Computed values

Task: estimate the DFT-HSE06 result for a substitutional C atom neighboring a substitutional Zn atom in silicon (Si) (charge -1, spin 1/2, about Cs symmetry, nucleus: Si with 3 Si at 2.34 to 2.36 Å and 1 Zn at 2.42 Å, 3.78 Å from the atom with the most spin) (remark: rough, as it's sensitive to the k-mesh; the isotropic part lacks core polarization).
Answer: Si-29 contact hyperfine constant 10.6 MHz and ²⁹Si dipolar hyperfine coupling T (A∥ = a_iso + 2T) -0.69 MHz